Computed values

When atomic N adsorbed on Cu(100), with half a layer of Cl in fourfold hollows (c(2×2)) (0.99/nm² coverage) is calculated with r2SCAN+rVV10, the deformation energy of the surface is 0.65 eV, the interaction energy of the deformed adsorbate and surface is -3.60 eV, the nonlocal dispersion term of the adsorption energy is -0.15 eV, the zero-point energy change on adsorption is 0.10 eV and the highest harmonic wavenumber of the adsorbate is 630 cm-1.